First-principles data

We ran PBEsol ΔSCF on r²SCAN+rVV10 geometries on a Sn atom (bonded to 4 N) of intact adsorbed Sn(NMe2)4 on bare TiN(100) (coverage 0.86 per nm²) (remark: not checked against measurements; at best metastable, as a reacted form is lower) and found that its core-level Sn 3d5/2 binding-energy shift (relative to Sn bonded to 4 N in gaseous Sn(NMe2)4, after adding the adsorbate-free surface's work function) is -1.75 eV.
When a Sn atom (in C6H18N3Sn; bonded to 3 N, and to F of the surface) of reacted Sn(NMe2)4 (split into C6H18FN3Sn (with F from the slab, with no bond to the surface) and C2H6N (on Si)) on F–Si(100)(2×1) with one Si–F bond per dimer atom (coverage 0.85 per nm²) is calculated with r²SCAN ΔSCF on r²SCAN+rVV10 geometries (remark: not checked against measurements; other products may be lower), the core-level Sn 3d5/2 binding-energy shift relative to Sn bonded to 4 N in gaseous Sn(NMe2)4 is 1.09 eV, the initial-state part of the Sn 3d5/2 shift (relative to Sn bonded to 4 N in gaseous Sn(NMe2)4) is 1.99 eV and the final-state (screening) part of the Sn 3d5/2 shift (relative to Sn bonded to 4 N in gaseous Sn(NMe2)4) is -0.90 eV.
When a Sn atom (bonded to 4 N, and to 2 O of the surface) of intact adsorbed Sn(NMe2)4 on bare monoclinic HfO2(-111) (coverage 0.76 per nm²) is calculated with r²SCAN ΔSCF on r²SCAN+rVV10 geometries (remark: not checked against measurements), the core-level Sn 3d5/2 binding-energy shift relative to Sn bonded to 4 N in gaseous Sn(NMe2)4 is -0.39 eV, the initial-state part of the Sn 3d5/2 shift (relative to Sn bonded to 4 N in gaseous Sn(NMe2)4) is 0.63 eV and the final-state (screening) part of the Sn 3d5/2 shift (relative to Sn bonded to 4 N in gaseous Sn(NMe2)4) is -1.02 eV.